Formula & Symmetry & System & Theory & Remark & Result \\
\hline
pristine Ir(111) slab & - & band of the antisymmetric C-H stretch of CH2 bonded to C and Ir (one mode per cell) at the reacting site after the step ZnEt2 → ZnEt* + Et*, A$_{cell}$ = 1.0 nm² & rev-vdW-DF2 & such values missed their lab check in r2SCAN+rVV10; the product may have lower forms & wave number (harmonic) 2979 cm⁻¹ \\
amorphous Si$_3$N$_4$ surface bearing 4.3 fluorine atoms and 4.3 NH groups per square nanometer & - & etch step (*N)3SiF + H(g) → (*N)2SiF• + *NH (H• breaking the Si-N back bond, from the N side), reacting Si (initial bonds F 1.58, N 1.73, N 1.77, N 1.80 Å, 1.73 Å bond broken), 1.16 nm² cell area & r2SCAN+rVV10 & its edge-sharing tetrahedra may be unusually reactive; one patch of a glass that a learned potential made; one site of one small amorphous model; other bonds change too; the surface is metastable, as it has a lower form & outward dipole moment of the cell with the products adsorbed, relative to the unreacted surface 0.09 e Å \\
hexagonal La2O3 & P-3m1 & N on O's site next to Si on La's site, charge 0, at a 4-fold site of O, C1 but nearly Cs symmetry, local vibrational mode: the highest of 5, mainly a stretch of Si-N & r2SCAN & - & kinetic energy distribution (KED) fraction for the N atom in the defect 0.64; kinetic energy distribution (KED) fraction for the Si atom in the defect 0.33; angle between the c axis and the displacement of the defect N atom 78 ° \\
reaction Ni(dmap)2(g) + 2 SiH(CH3)3(g) → Ni(s) + 2 Si(CH3)3(OCH(CH2N(CH3)2)(CH3))(g) + H2(g) & - & dmap: 1-dimethylamino-2-propoxide & ωB97M(2) with measured sublimation enthalpies & the same calculation in ωB97M-V missed its lab check & reaction enthalpy at 298 K -1.68 eV \\
α-quartz SiO$_2$ & P3$_2$21, #154 & pair made of substitutional zirconium on the silicon site and an oxygen interstitial, charge +1, spin 1/2, about C1 symmetry, nucleus: O with 1 Si at 1.61 Å and 1 Zr at 1.92 Å, 2.63 Å from the atom with the most spin & HSE06 & - & isotropic ¹⁷O hyperfine constant A$_{iso}$ -3.10 MHz; ¹⁷O dipolar hyperfine coupling T (A∥ = a$_{iso}$ + 2T) -3.80 MHz; ¹⁷O C$_Q$ -2.66 MHz; EFG asymmetry (V$_{xx}$ − V$_{yy}$)/V$_{zz}$ 0.15; spin density integrated over the atom's Voronoi cell 0.019 electrons; l = 0 projected spin population in the atom's PAW sphere 0.001 electrons \\
intermediate in the aqueous cleavage of the Si-C bond of SiF3-CH2SiH3 (a cluster model of SiC or SiCO) by F⁻ with NH4⁺ & - & 3 further explicit waters, etchant at 1 mol/L, its parts already together, associative path; at this point: adduct & B3LYP-D4/C-PCM & - & Si–C distance to the leaving group 1.899 Å; Si–O bond distance (new bond) 2.065 Å; ∠(new ligand–central atom–leaving group) 179 ° \\
pristine (111) facet of Ag & - & ordered monolayer of the carboxylic acid C11H5F17O2 (R-COOH → RCOO* + ½ H2, R = 1H,1H,2H,2H-perfluorodecyl), 1-molecule cell, 2.32 molecules/nm² & rev-vdW-DF2 & - & gauche defect count of the molecular tails 1 per cell; average number of bonds between adsorbate and surface, N$_b$ 2 per molecule; mean d(O_mol–Ag_surf) 2.29 Å \\
TiN(111), with a full layer of O in the places of the next N & - & one impact of a neutral 25 eV Ar atom, normal incidence, b(O) = 0.46 Å and b(Ti) = 1.34 Å, with O 0.9 Å above the top and Ti at it, T$_s$ = 0 K, taken at maximum projectile force & r2SCAN & not checked against measurements; one trajectory, not a mean & potential energy relative to the slab at rest and the projectile at infinity 9.84 eV \\
diamond cubic Si & Fd-3m & Bi on Si's site next to a vacancy of Si, charge 0, spin 1/2, about Cs symmetry, nucleus: Si with 3 Si at 2.34 to 2.35 Å and 1 Bi at 2.71 Å, 4.52 Å from the atom with the most spin, mean of 2 alike & HSE06 & the ground state is unsure; may be spin-contaminated; the isotropic part lacks core polarization & eigenvalue of A(²⁹Si) closest to zero -33.4 MHz; intermediate-magnitude principal value of the ²⁹Si hyperfine tensor -34.5 MHz; ²⁹Si principal hyperfine coupling constant of largest magnitude -67.1 MHz \\
4H-SiC & P6$_3$mc, #186 & pair made of substitutional boron on the carbon site and substitutional magnesium on the silicon site, 4H polytype, charge -2, spin 1/2, on the quasi-cubic site of C and the quasi-cubic site of Si, about C3v symmetry, nucleus: B with 3 Si at 1.89 to 1.90 Å and 1 Mg at 2.21 Å, part of the defect and with the most spin & HSE06 & - & ¹¹B quadrupolar coupling constant C$_Q$ 2.39 MHz; EFG asymmetry (V$_{xx}$ − V$_{yy}$)/V$_{zz}$ 0.00; spin density integrated over the atom's Voronoi cell 0.531 electrons; l = 0 projected spin population in the atom's PAW sphere 0.019 electrons; l = 1 component of the spin population in the atom's PAW sphere 0.272 electrons \\
hydroxylated (001) face of monoclinic-phase HfO$_2$ bearing 7.6 bridging OH groups per square nanometer & - & N atom (bonded to 2 H and N, and to Hf of the surface) of intact adsorbed N2H4, areal coverage of 0.95 per square nanometer & PBEsol ΔSCF on r2SCAN+rVV10 geometries & not checked against measurements & N 1s core-electron binding energy shift (ΔCEBE) relative to N bound to 2 H and N in an isolated N$_2$H$_4$ molecule 0.24 eV \\
Al$_2$O$_3$/GaN(0001) interface & - & N atom (bonded to 4 Ga at 1.89 to 1.96 Å; 3.4 Å from the defect's centre; 1.6 Å into the GaN from the interface at the Ga face (0001) of GaN) at an N vacancy with added F (charge 0; 0.4 Å into the GaN from the interface at the Ga face (0001) of GaN) in a stack & PBEsol ΔSCF on HSE06 geometries & atoms' shifts narrowly missed their lab check; one small model of the interface; the glass has partly ordered & N 1s core-level shift (CLS) from the mean binding energy inside the GaN in the absence of the defect 0.19 eV; N 1s ΔBE (initial-state part, ref. mean BE inside GaN without the defect) 0.09 eV; core-hole relaxation part of the N 1s chemical shift with respect to the mean line inside the defect-free GaN 0.10 eV \\
cubic CoSi & P2$_1$3, #198 & B20 structure, relaxed shear on (001) along [110] & RPBE & - & shear stress (true) at 21% applied shear strain 19.0 GPa; shear stress (true) at 24.5% applied shear strain 19.8 GPa; shear stress (true) at 24.9% applied shear strain 19.8 GPa \\
Si0.5Ge0.5(100), with OH on each dimer's Si and H on its Ge, on alternate sides of the row & - & surface Ge atom (bonded to 3 Si, and to Sn of the adsorbate; 1.5 Å below the adsorbate-free surface's top heavy atom) beside reacted Sn(NMe2)4 (turned into C8H26N4Sn (with H2 from the slab, on Ge)), coverage 0.82 per nm² & r2SCAN ΔSCF on r2SCAN+rVV10 geometries & its lab check passed, but had no case like this; one random arrangement of the alloy; a 3p hole stands in for the 3d one; other products may be lower & Ge 3d5/2 BE (vs. E$_{vac}$ of the adsorbate-free surface, one-point calibration to experiment) 33.49 eV; Ge 3d5/2 core-level shift with respect to the substrate line 0.17 eV; Ge 3d5/2 core-level shift excluding final-state screening, relative to the same line of the substrate 0.16 eV; final-state relaxation term in BE(Ge 3d5/2) − BE(substrate Ge 3d5/2) 0.01 eV \\
the reaction Rh(acac)(cod)* → Rh(cod)* + acac* on Rh(211) precovered with 1.1 acac per nm² & - & 1.78 nm² cell, acac: acetylacetonate, cod: 1,5-cyclooctadiene & optB88-vdW//rev-vdW-DF2 & the same calculation in rev-vdW-DF2 missed its lab check on clean surfaces' barriers; the barrier may be far too high, as the path may not begin at the reactant's lowest pose; the clean surface was searched harder than the layer & TS energy shift, covered minus clean surface, gas-referenced 1.18 eV \\
decomposition of surface-bound MoO(OH)Br$_2$ to surface-bound MoOBr$_2$ and OH on silicon-terminated Mo$_5$Si$_3$(110) & - & - & optB88-vdW//rev-vdW-DF2 & the same calculation in rev-vdW-DF2 missed its lab check & forward activation barrier from the adsorbed reactant 0.32 eV \\
Mo3Si & Pm-3n & Ni on Mo's site, rich limits set by the pure elements or spontaneous vacancies, ignoring other compounds & PBEsol on r2SCAN geometries & not checked against measurements & Ni impurity formation energy in the Mo-rich limit, referenced to bulk Ni 1.25 eV; Ni impurity formation energy in the Si-rich limit, referenced to bulk Ni 0.76 eV \\
one S atom on free-standing monolayer 1H-MoS2 with two S vacancies, one in each face and as close as they can be & - & - & HSE06-D3(BJ) on r2SCAN+rVV10 geometries & barely checked against measurements & E(host) + E(free atom) − E(host + atom) at the lowest-energy site 6.41 eV; lowest-energy-site energy relative to adsorption on the pristine layer -4.33 eV \\
cubic NbN & Fm$\bar{3}$m, #225 & stretched along [221], otherwise unconstrained & r2SCAN & in r2SCAN the structure is unstable, or nearly so, even before it's strained & lateral strain ε$_{lat}$ parallel to [1$\bar{1}$0] at 1% axial extension -0.6 %; lateral strain ε$_{lat}$ parallel to [1$\bar{1}$0] at 2.5% axial extension -1.3 %; lateral strain ε$_{lat}$ parallel to [1$\bar{1}$0] at 5% axial extension -2.5 %; lateral strain ε$_{lat}$ parallel to [1$\bar{1}$0] at 6.2% axial extension -3.2 %; lateral strain ε$_{lat}$ parallel to [1$\bar{1}$0] at 7.5% axial extension -4.0 %; lateral strain ε$_{lat}$ parallel to [1$\bar{1}$0] at 8.1% axial extension -4.5 % \\
hexagonal Zr & P6$_3$/mmc, #194 & Pd in solid solution & RPBE on r2SCAN geometries & the same calculation in r2SCAN missed its lab check on differences between solutes & activation energy for vacancy-mediated diffusion at equilibrium, referenced to the most stable site 2.67 eV \\
Hf at an Ru site in a-Ru$_{80}$P$_{20}$ & - & site-averaged & PBEsol on r2SCAN geometries & not checked against measurements; a learned potential made the glass; sites were chosen for an easy hop of the host's atom & binding energy of the solute–V_Ru pair at neighbouring sites (positive = bound) 0.34 eV \\
HF attack on a SiH$_2$(GeH$_3$)-GeH$_3$ cluster representing SiGe with Si–Ge bond rupture in aqueous medium & - & 1 extra explicit H2O, 1 M etchant, associative mechanism & ωB97M-V/SMD//B3LYP-D4 & this method missed its lab check & ΔE$_{el}$(separated reactants → reactant complex) -13.5 kJ/mol; E$_{elec}$ rel. to isolated reactants (INT, adduct) 83.0 kJ/mol; electronic energy of TS2 (Si-Ge bond cleavage and H transfer) relative to the separated reactants 90.5 kJ/mol \\
O dangling bond (backed by three Hf) with added H near the interface of amorphous HfO2 on monolayer MoS2 & - & 1.5 Å from interface 2 on the amorphous HfO$_2$ side & r2SCAN+rVV10 & one site in one model; shallow levels aren't counted; a lower structure may be missing & charge state stable throughout the bandgap of single-layer MoS$_2$ 0.00 e \\
orthorhombic ZrSi$_2$ & Cmcm, #63 & vacancy-mediated gallium diffusion, Si-site substitution with a V_Si partner, c < a < b setting, rich conditions bounded by elemental references or zero vacancy formation energy, other phases neglected & optB86b-vdW on r2SCAN geometries & the same calculation in r2SCAN missed its lab check; diffusion in real samples may be far faster & diffusion activation energy at the equilibrium vacancy concentration under Zr-rich conditions 1.21 eV; diffusion activation energy at the equilibrium vacancy concentration under Si-rich conditions 2.21 eV \\